First-principles data

[vdW-DF] YAg2Ga2 (I4/mmm), at 10 GPa: density of states within about 0.2 eV of the Fermi level = 0.507 states/eV per atom
[PBEsol] trigonal Ni3CoSiGe (P3m1), pressure: 9 GPa: density of states within about 0.2 eV of the Fermi level = 0.547 states/eV per atom
[PBEsol] HfCoGa2 (Cmcm), +2% biaxial strain in the (100) plane: density of states within about 0.2 eV of the Fermi level = 0.418 states/eV per atom, energy relative to the unstrained cell = 7.624 meV/atom, mean in-plane stress, positive in tension = 4.066 GPa
[r2SCAN] monoclinic Cu5AgNi2 (C2/m), uniaxial strain ∥ [001]: +3%, transverse dimensions constant: density of states within about 0.2 eV of the Fermi level = 0.485 states/eV per atom, spin polarisation near the Fermi level = -27.64 %, largest spin moment on one atom = 0.461 μB, energy relative to the unstrained cell = 8.304 meV/atom, uniaxial stress, positive in tension = 7.049 GPa
[PBEsol] cubic Ir3Cr (Pm-3m), uniaxial strain ∥ [111]: +1.5%, transverse dimensions constant: density of states within about 0.2 eV of the Fermi level = 0.719 states/eV per atom, mean Fermi velocity = 5.741 10⁵ m/s, spin polarisation near the Fermi level = 40.94 %, largest spin moment on one atom = 1.651 μB, energy relative to the unstrained cell = 6.534 meV/atom, uniaxial stress, positive in tension = 10.34 GPa
[HSE06] tetragonal ordered Pt3In0.5Al0.5 (P4/mmm): density of states within about 0.2 eV of the Fermi level = 0.570 states/eV per atom
[HSE06] monoclinic MoSnSe3Te (Pm): density of states within about 0.2 eV of the Fermi level = 0.286 states/eV per atom
[WC] cubic SnNiV6 (Pm-3): density of states within about 0.2 eV of the Fermi level = 1.714 states/eV per atom
[LDA (VWN)] tetragonal Mg3Au4Co (I4/mmm): density of states within about 0.2 eV of the Fermi level = 0.691 states/eV per atom, spin polarisation near the Fermi level = -56.47 %, largest spin moment on one atom = 1.541 μB
[LDA] tetragonal Al2CuNi (P4/mmm), (001) plane strained biaxially by +1%: density of states within about 0.2 eV of the Fermi level = 0.233 states/eV per atom, mean Fermi velocity = 9.198 10⁵ m/s, energy relative to the unstrained cell = 1.020 meV/atom, mean in-plane stress, positive in tension = 1.502 GPa
[SCAN] Ti2Co4GeAl (P4/mmm): density of states within about 0.2 eV of the Fermi level = 0.324 states/eV per atom, spin polarisation near the Fermi level = 95.35 %, largest spin moment on one atom = 1.052 μB
[HSE06] rhombohedral PtRh3Ca2 (R-3m): density of states within about 0.2 eV of the Fermi level = 0.377 states/eV per atom